crystal, space group, system, method, remark, substitution energy E_sub [eV]
CoSn2 (cobalt distannide), "I4/mcm, no. 140", "Ni_{Co} defect, substitution level 1/8", r2SCAN, -, -0.4
Mg5VO6, "C2/m, no. 12", "S_{O} defect (site 2 of 2), substitution level 1/18", PBEsol, doubtful: two programs disagree under PBEsol, 4.7
ZrNbAlC, "P-3m1, no. 164", "Ge_{Al} defect, substitution level 1/8", PBEsol, -, -0.6
stannite Cu2HgSiTe4, -, "As_{Te} defect, substitution level 1/16", r2SCAN, -, 0.5
W2MoSe2Te4, P-6m2, "Nb substituting for Mo, 1 in 4", r2SCAN+rVV10, -, -1.1
Se2S, "P21, no. 4", "Sb_{Se} defect (site 2 of 2), substitution level 1/24", r2SCAN+D3(BJ), -, 0.4
Ac2O3, P-3m1, "N substituting for O (6-fold site), 1 in 27", HSE06, -, 5.3
phi-AgIn2, -, "Ta_{In} defect, substitution level 1/16", MACE-MPA-0 (machine-learned potential), -, 2.0
Ti2NbAl5, "I4/mmm, no. 139", "Ga_{Al} defect (next to 8 Al and 4 Nb), substitution level 1/25", r2SCAN, -, 0.1
Au3In3BiSb2, "P3m1, no. 156", "Hg_{Au} defect (next to 4 In and 4 Sb), substitution level 1/12", PET-MAD-S 1.6 (machine-learned potential), -, 0.9
Nb2MoCo, "Fm-3m, no. 225", "Zr_{Nb} defect, substitution level 1/16", PBEsol, -, -0.2
Rb4KH5, R-3m, "Ba substituting for Rb (site 2 of 2), 1 in 12", r2SCAN, -, 0.3
CaZnIn5, "P4/mmm, no. 123", "Au_{Zn} defect, substitution level 1/4", HSE06, -, -0.7
CaAuP, "P63/mmc, no. 194", "Sb_{P} defect, substitution level 1/8", SevenNet-0+D3(BJ) (machine-learned potential), -, 0.6
MgZrRhZn, "F-43m, no. 216", "Ca_{Mg} defect, substitution level 1/8", PET-OMat-S (machine-learned potential), -, 0.8
TaVAl6, "P4/mmm, no. 123", "Hf_{Ta} defect, substitution level 1/4", r2SCAN, -, 0.0
Zn4S2SeTe, "P-4m2, no. 115", "O_{S} defect, substitution level 1/8", SevenNet-0+D3(BJ) (machine-learned potential), -, -0.3
2H-silver aluminum oxide, -, "S_{O} defect, substitution level 1/16", PBEsol, -, 3.9
WMoSeTe3, "Pmm2, no. 25", "Sb_{Te} defect (site 1 of 3), substitution level 1/12", HSE06, doubtful: it includes the strain energy of another functional's geometry, 1.4
CuBC4N4 (copper(I) tetracyanoborate), "P-43m, no. 215", "Bi_{C} defect, substitution level 1/16", LDA, doubtful: it includes the strain energy of another functional's geometry, 3.6
La2Ti2SiO9, C2/m, "Hf substituting for La (19-fold site), 1 in 4", SevenNet-0+D3(BJ) (machine-learned potential), -, 1.6
Ga2Se2Te, "I41md, no. 109", "Cl_{Te} defect, substitution level 1/8", PBEsol, -, 0.0
Pt3Ag5, "R-3m, no. 166", "Cu_{Ag} defect (site 1 of 3), substitution level 1/20", HSE06, -, -0.1
stannite-type Cu2HgSnTe4, -, "Pd_{Cu} defect, substitution level 1/8", HSE06, doubtful: it includes the strain energy of another functional's geometry, 0.4
Ti2Pd2InSb, "Fdd2, no. 43", "Sn_{In} defect, substitution level 1/4", r2SCAN+D3(BJ)-ATM, doubtful: it includes the strain energy of another functional's geometry, -0.1
pyrite-type lead(IV) oxide, "Pa-3, no. 205", "Al_{Pb} defect, substitution level 1/16", PBEsol, -, -3.3
ZrCuGe, P4/nmm, "Ag substituting for Cu, 1 in 8", MACE-MPA-0 (machine-learned potential), -, 0.5
Cu2ZnSiS4 (copper zinc silicon sulfide), "Pmn21, no. 31", "Re_{Si} defect, substitution level 1/4", PBEsol, -, 2.9
chalcopyrite silver aluminium selenide, -, "Cd_{Ag} defect, substitution level 1/10", HSE06, doubtful: it includes the strain energy of another functional's geometry, 1.1
BaMgZn2Al2, "P-3m1, no. 164", "Ga_{Zn} defect, substitution level 1/8", PET-OMat-S (machine-learned potential), -, -0.2
BeZn3O4, "Pmn21, no. 31", "Cd_{Zn} defect (site 2 of 2), substitution level 1/12", GAM, doubtful: it includes the strain energy of another functional's geometry, 1.1
EuIrAl4Si2, "P4/mmm, no. 123", "Zr_{Eu} defect, substitution level 1/4", r2SCAN, -, 1.8